First-principles data

According to LC-ωPBE-D3(BJ)/SMD//B3LYP-D4, the aqueous cleavage of the Si-Si bond of Si(GeH3)2(OH)-SiH3 (a cluster model of SiGe) by OH⁻ (3 further explicit waters, etchant at 1 mol/L, associative path) (remark: this method missed its lab check) has a relative Gibbs energy of the post-reaction complex (25 °C, separated reactants as zero) of -82.5 kJ/mol.
According to r2SCAN-D4/SMD//B3LYP-D4, the aqueous cleavage of the Si-As bond of SiH2(OH)-AsH2 (a cluster model of arsenic-doped silicon) by F⁻ (3 further explicit waters, etchant at 1 mol/L, associative path) (remark: this method missed its lab check) has a relative Gibbs energy of the post-reaction complex (25 °C, separated reactants as zero) of -41.9 kJ/mol.